Calculations on Li8SO3 (Pm-3m, no. 221) with DFT-PBEsol yield a highest zone-centre vibration of the computed cell of 735.5 cm⁻¹.